K2Lu3Zn5Ge5 in P3m1
functional: r2SCAN, from the Fermi surface
average plasma frequency ω_p: 2.75 eV

ThPt in Cmcm
functional: r2SCAN, from the Fermi surface
average plasma frequency ω_p: 5.05 eV

MnP in P63/mmc
functional: r2SCAN, from the Fermi surface
average plasma frequency ω_p: 2.88 eV

SrHg3 in P4/mbm
functional: r2SCAN+rVV10, from the Fermi surface
average plasma frequency ω_p: 5.07 eV